{"compound": "ordered In0.625Ga0.375Te", "space_group": "C2", "method": "SCAN", "remark": "doubtful: it includes the strain energy of another functional's geometry", "formation energy per atom [eV atom⁻¹]": -0.26}
{"compound": "B3N2Sb", "space_group": "P-6m2", "method": "LDA", "formation energy per atom [eV atom⁻¹]": 1.33}
{"compound": "SrMnSi3O9", "space_group": "P-6c2", "method": "PBE+U", "formation energy per atom [eV atom⁻¹]": -2.99}
{"compound": "WTa3Se4Te4", "space_group": "P3m1", "method": "r2SCAN", "remark": "doubtful: it includes the strain energy of another functional's geometry", "formation energy per atom [eV atom⁻¹]": -0.51}
{"compound": "SrZnVO4", "space_group": "I4mm", "method": "r2SCAN", "remark": "doubtful: it includes the strain energy of another functional's geometry", "formation energy per atom [eV atom⁻¹]": -2.29}
{"compound": "Pb7S2Se5", "space_group": "R-3m", "method": "MACE-MPA-0 (machine-learned potential)", "formation energy per atom [eV atom⁻¹]": -0.57}
{"compound": "In5AlN6", "space_group": "R3", "method": "LDA", "remark": "doubtful: it includes the strain energy of another functional's geometry", "formation energy per atom [eV atom⁻¹]": -0.44}
{"compound": "Y2SeTe2", "space_group": "P-6m2", "method": "MACE-MPA-0 (machine-learned potential)", "formation energy per atom [eV atom⁻¹]": -1.41}